DFT results

formula; symmetry; case; functional; result
MgHg3S2TeSe; Pm; -; HSE06; calculated electronic band gap 0.44 eV
FeCoPtNi; Pmmm; -1% equibiaxial strain in (001); PBEsol; "longest center-to-vertex distance in the Fe coordination polyhedron 2.579 Å; strain along the (001) plane normal 1.022 %"